DFT results

atomic hydrogen occupying a subsurface interstice of aluminum/rhodium-terminated RhAl(110), H coverage 10.6 atoms/nm² (8 per cell), most weakly bound atom at its most stable subsurface site within 2.15 Å of the surface, the rest staying adsorbed by BEEF-vdW on rescaled rev-vdW-DF2 geometries (remark: the same calculation in rev-vdW-DF2 missed its lab check on pure metals) → ΔE vs. H(ads) 1.13 eV